DFT results

We ran r2SCAN meta-GGA on the (20-1) surface of monoclinic MoHoO4Cl (space group C2/m) and found that its surface energy γ is 0.47 J m⁻².